Relaxed structures from a DFT study of the gas-phase protolysis Hf(NH2)3Cl + NH3 → Hf(NH2)4 + HCl

They can include metastable forms and fragments. Learned potentials proposed many of the starting structures.

The reactants' complex (1 Cl, 9 H, 1 Hf and 4 N atoms, singlet), relaxed in ωB97X-D3(BJ):
15
pbc="F F F"
Hf -0.164 0.46 0.184
Cl -0.899 2.086 -1.462
N -0.477 1.594 1.859
H -0.841 2.538 1.846
H -0.304 1.329 2.82
N 1.856 0.096 0.338
H 2.427 -0.607 -0.108
H 2.425 0.584 1.017
N -1.394 -1.146 0.563
H -2.058 -1.129 1.326
H -1.399 -2.072 0.16
N 0.181 -0.819 -1.891
H 0.549 -1.76 -1.8
H 0.811 -0.285 -2.482
H -0.713 -0.871 -2.371
